First-principles data

AgF5OV (space group P4) by r2SCAN+U+rVV10 => formation energy -2.17 eV per atom